First-principles data

formula; system; functional; remark; result
amorphous Al2O3 with an amorphous HfO2 overlayer; "O atom (bonded to 3 Hf at 2.03 to 2.12 Å; 2.8 Å from the defect's centre; 5.8 Å into the amorphous HfO2 from the interface) at interstitial H (charge -1; 4.2 Å into the amorphous HfO2 from the interface) in a stack"; hybrid DFT (HSE06); "one small model of the interface; includes a wider rearrangement of the stack"; oxygen partial atomic charge (IAO scheme, ground state) -0.77 e
amorphous In-Ga-Zn oxide (In:Ga:Zn = 1:2:1); "Zn atom (bonded to 4 O; to 5 O without the defect; 2.81 Å from the defect) at interstitial H (charge -1; as H on metal; nearest metals Ga at 1.7 Å, In at 2.1 Å, In at 2.4 Å, Zn at 2.8 Å and In at 3.0 Å)"; HSE06 on r2SCAN geometries; "such values missed their lab check; a learned potential made the glass; usually not the lowest form at this charge; includes a lasting rearrangement of the glass"; ⁶⁷Zn NQCC (C_Q) 18.4 MHz
Hf0.25Zr0.75O2 with the monoclinic P21/c structure and 6.25% cationic substitution by Ce; stress-free, one quasi-random Zr23Hf7Ce2O64 cell; r2SCAN+rVV10; -; "pseudocubic short-axis length 5.147 Å; intermediate edge length of the pseudocubic cell 5.243 Å; longest pseudocubic axis 5.305 Å"
amorphous In2O3; "O atom (neighbours In at 2.10 Å (which has 5 O), In at 2.10 Å (5 O), In at 2.10 Å (5 O); 3.16 Å from the defect) at an O vacancy (charge +2; the missing O was bonded to 3 In; nearest metals In at 2.1 Å, In at 2.1 Å, In at 2.3 Å, In at 3.5 Å and In at 3.6 Å)"; LAK with a full core hole on r2SCAN geometries; "such values missed their lab check; a learned potential made the glass; includes a lasting rearrangement of the glass"; "oxygen K-edge absorption threshold shift ΔE relative to the same atom in the absence of the defect -0.03 eV; O K-edge absorption centroid shift relative to the same atom without the defect -0.07 eV"
gas-phase reaction Ru(tmm)(CO)2 + SiH(OSiH3)3 → RuH(Si(OSiH3)3)(tmm)(CO)2; "second reactant: a molecular model of a hydride; surface modeled: silica; tmm: trimethylenemethane"; ωB97M-V//ωB97X-D3(BJ); "not checked against measurements; a species has a lower, rearranged form; the bond is only partly broken in the product"; "ΔH_rxn at 298 K -129.3 kJ/mol; ΔG of reaction at 100 °C and 1 bar -53.7 kJ/mol; ΔG of reaction at 200 °C and 1 bar -33.2 kJ/mol; ΔG of reaction at 300 °C and 1 bar -12.8 kJ/mol; ΔG of reaction at 400 °C and 1 bar 7.5 kJ/mol"
a-InGaZnO (In:Ga:Zn = 1:1:2); "Ga atom (neighbours O at 1.82, 1.82, 1.87 and 1.88 Å; nearest metal Zn at 3.04 Å; 3.81 Å from the defect) at an O vacancy (charge +1; the missing O was bonded to 1 In, 1 Ga and 2 Zn; nearest metals In at 1.6 Å, Zn at 2.3 Å, Zn at 2.5 Å, Ga at 2.7 Å and Zn at 3.5 Å)"; LAK on r2SCAN geometries; "a learned potential made the glass; this form is never the stable one in HSE06"; "local s spin magnetization inside the PAW sphere -0.002 electrons; atomic p spin population (PAW sphere) -0.003 electrons; spin-up minus spin-down d occupation in the atom's PAW sphere 0.001 electrons"
the reaction CH2C(O)O* → CH2* + CO2* on Ru(0001); -; harmonic transition-state theory on rev-vdW-DF2; this method missed its lab check on barriers; "decadic logarithm of the forward rate coefficient in s⁻¹ at 200 °C 3.0; decadic logarithm of the forward rate coefficient in s⁻¹ at 300 °C 4.9; decadic logarithm of the forward rate coefficient in s⁻¹ at 400 °C 6.3; log10 of the reverse rate constant in s⁻¹ at 300 °C, per site at unit coverages 5.5"
Hf(NMe2)4 adsorbed on bare Si0.5Ge0.5(100), with buckled dimers (p(2×2)); coverage 0.82 per nm², intact; ωB97M-V//r2SCAN+rVV10; "the same calculation in r2SCAN+rVV10 missed its lab check; one random arrangement of the alloy; a bond of the surface opens"; ΔE_ads (negative means binding) -4.52 eV